Computed values

compound & space group & functional & AFM ordering temperature (T$_{N}$) [K] & mean-field transition temperature T$_{MF}$ [K] & speed of the fastest magnons [km/s] & minimum spin-wave velocity [km/s] \\
\hline
tetragonal Ti$_{2}$MnIr$_{2}$AgGa$_{2}$ & P-4m2, No. 115 & r²SCAN & 535 & 678 & 36 & 26 \\